Crystal & Symmetry & Case & Method & Remark & log₁₀ ceq (dissolved Ar atoms per host atom, T = 100 °C) & log₁₀ ceq (dissolved Ar atoms per host atom, T = 400 °C) & log₁₀ ceq (dissolved Ar atoms per host atom, T = 800 °C) \\
\hline
Ni3Si & Pm-3m & interstitial Ar, Ar takes a site of Si and pushes that atom out, under 1 bar of Ar, if no compound forms & PBEsol on rescaled r2SCAN geometries & not checked against measurements; the lowest interstitial has a host atom off its site, which may take a high barrier to reach; in the undisturbed crystal it would dissolve less, bind to vacancies more strongly and perhaps move faster; the small cell strains the interstitial, raising its energy & -162.3 & -92.4 & -59.9 \\